DFT results

Compound & Space group & Case & Method & Remark & Result \\
\hline
(10$\bar{1}$0) Sc$_6$CoSb$_2$ surface & P$\bar{6}$2m, #189 & Sc termination above Sb & r²SCAN & - & outer atoms move out from slab middle (Sc) -0.25 Å \\
RhVTe$_4$ & P2/m, #10 & - & r²SCAN+rVV10 & - & exfoliation energy 26.2 meV/Å²; exfoliation energy 111 meV/atom; exfoliation energy without relaxing the layer 35.5 meV/Å²; exfoliation energy from a better stacking 26.8 meV/Å²; layer states at Fermi level 0.49 per eV per atom \\
Be(H2PO2)2 & P41212 & (001) surface, ending in H over P & r²SCAN+rVV10 & - & cleavage energy 21.4 meV/Å²; tensile surface stress averaged over directions 0.2 N/m \\
(100) Co$_8$Ge surface & I4/mmm, #139 & Co termination above 2 Co & r²SCAN & - & work function 4.58 eV \\
Be$_2$SeS & I$\bar{4}$2d, #122 & N$_{\mathrm{S}}$ & r²SCAN with HSE06 band edges & further charges may be stable & zero phonon line (electron capture at charge 0) 3.42 eV \\
Bi$_4$Cu$_4$S$_9$ & Pnma, #62 & F$_{\mathrm{S}}$, site 4c at 0.03 0.25 0.88 & HSE06 & - & transition level above valence band (+1/-1) 1.01 eV; transition level below conduction band (+1/-1) 0.53 eV \\
Rb$_2$SrThS$_4$ & P2/m, #10 & Ho$_{\mathrm{Th}}$ & r²SCAN+rVV10 with HSE06 band edges & - & emission width at 300 K (electron capture at charge 0) 0.44 eV \\
3C-carborundum & - & chlorine interstitial migration, singly positive & HSE06 & - & migration barrier (in all three dimensions) 1.76 eV \\